Q: What does r²SCAN give for CuInSe2 (P-4m2) (+1.5% biaxial strain in the (001) plane)?
A: The ε_zz (z normal to the (001) plane) is -1.995 %.

Task: estimate the HSE result for Sc2GaN3 (I4/mmm) (+1% biaxial strain in the (001) plane).
Answer: ε_zz (z normal to the (001) plane) -0.753 %

Q: What does r²SCAN give for Ti3Ir2Pt (P4/mmm) (+2.4% biaxial strain in the (001) plane)?
A: The ε_zz (z normal to the (001) plane) is -2.900 %.

Task: estimate the HSE result for BeGaAlTe4 (I-4) (+1.6% biaxial strain in the (001) plane).
Answer: ε_zz (z normal to the (001) plane) -1.317 %

Q: What does r²SCAN give for Cs2ZnF5 (P4/mmm) (+1% biaxial strain in the (001) plane)?
A: The ε_zz (z normal to the (001) plane) is -0.692 %.

Task: estimate the r²SCAN result for KCuCl2 (I-42d) (+0.75% biaxial strain in the (001) plane).
Answer: ε_zz (z normal to the (001) plane) -1.102 %

Task: estimate the r²SCAN result for Ag2InBS4 (I-4) (+1% biaxial strain in the (001) plane).
Answer: ε_zz (z normal to the (001) plane) -1.475 %

Q: What does r²SCAN give for MoPd4 (I4/m) (+1% biaxial strain in the (001) plane)?
A: The ε_zz (z normal to the (001) plane) is -1.249 %.

Task: estimate the r²SCAN result for ordered Sc0.5Al0.5N (P4/mmm) (+0.8% biaxial strain in the (001) plane).
Answer: ε_zz (z normal to the (001) plane) -0.536 %

Task: estimate the r²SCAN result for ThSi2-type YSi2 (I41/amd) (+1% biaxial strain in the (001) plane).
Answer: ε_zz (z normal to the (001) plane) -1.469 %

Q: What does r²SCAN give for chalcopyrite AgAlS2 (I-42d) (-1.2% biaxial strain in the (001) plane)?
A: The ε_zz (z normal to the (001) plane) is 1.740 %.

Task: estimate the r²SCAN result for ordered Mg0.5Cd0.5Se (P-4m2) (-3.6% biaxial strain in the (001) plane).
Answer: ε_zz (z normal to the (001) plane) 4.972 %

Q: What does r²SCAN give for La4Pd3O8 (I4/mmm) (+0.8% biaxial strain in the (001) plane)?
A: The ε_zz (z normal to the (001) plane) is -0.445 %.

Task: estimate the r²SCAN result for Hg2SnSiAs4 (I-4) (+2% biaxial strain in the (001) plane).
Answer: ε_zz (z normal to the (001) plane) -2.429 %

Task: estimate the r²SCAN result for Mg2PbSiSb4 (I-4) (-0.8% biaxial strain in the (001) plane).
Answer: ε_zz (z normal to the (001) plane) 0.963 %

Task: estimate the r²SCAN result for FrCsAt2 (P4/mmm) (-1.6% biaxial strain in the (001) plane).
Answer: ε_zz (z normal to the (001) plane) 0.948 %

Q: What does r²SCAN give for CsRbTe (P4/nmm) (-3% biaxial strain in the (001) plane)?
A: The ε_zz (z normal to the (001) plane) is 2.743 %.

Q: What does r²SCAN give for SrRhGa (P4/nmm) (-1.5% biaxial strain in the (001) plane)?
A: The ε_zz (z normal to the (001) plane) is 1.913 %.

Task: estimate the r²SCAN result for Ta8Al (I4/mmm) (-0.5% biaxial strain in the (001) plane).
Answer: ε_zz (z normal to the (001) plane) 0.660 %

Q: What does r²SCAN give for Rb3CdH5 (I4/mcm) (+2.4% biaxial strain in the (001) plane)?
A: The ε_zz (z normal to the (001) plane) is -1.618 %.

Task: estimate the r²SCAN result for LaPtSi (I41md) (-1.5% biaxial strain in the (001) plane).
Answer: ε_zz (z normal to the (001) plane) 1.448 %

Q: What does HSE give for Cs2K2Mg4SbAs3 (I4mm) (+1.5% biaxial strain in the (001) plane)?
A: The ε_zz (z normal to the (001) plane) is -1.635 %.

Q: What does r²SCAN give for Cs2WO2S2 (C2/c) (-0.75% biaxial strain in the (001) plane)?
A: The ε_zz (z normal to the (001) plane) is 0.461 %.

Task: estimate the r²SCAN result for NbAg4 (I4/m) (-1% biaxial strain in the (001) plane).
Answer: ε_zz (z normal to the (001) plane) 1.453 %

Q: What does r²SCAN give for WGe2 (I4/mmm) (-2% biaxial strain in the (001) plane)?
A: The ε_zz (z normal to the (001) plane) is 1.036 %.

Q: What does r²SCAN give for CoNi2 (I4/mmm) (+1% biaxial strain in the (001) plane)?
A: The ε_zz (z normal to the (001) plane) is -1.053 %.

Q: What does r²SCAN give for AgInAt4 (I-4) (-0.8% biaxial strain in the (001) plane)?
A: The ε_zz (z normal to the (001) plane) is 0.918 %.

Q: What does r²SCAN give for ScRuCo2C (P4/mmm) (-1% biaxial strain in the (001) plane)?
A: The ε_zz (z normal to the (001) plane) is 0.444 %.

Task: estimate the r²SCAN result for Pb2Fe2OS2F2 (I4/mmm) (-3% biaxial strain in the (001) plane).
Answer: ε_zz (z normal to the (001) plane) 3.497 %

Q: What does r²SCAN give for Ni2AuGa (P4/mmm) (-2.4% biaxial strain in the (001) plane)?
A: The ε_zz (z normal to the (001) plane) is 3.079 %.

Task: estimate the r²SCAN result for PdCo8 (I4/mmm) (+3% biaxial strain in the (001) plane).
Answer: ε_zz (z normal to the (001) plane) -3.831 %

Q: What does r²SCAN give for D022 VNi3 (-0.75% biaxial strain in the (001) plane)?
A: The ε_zz (z normal to the (001) plane) is 0.819 %.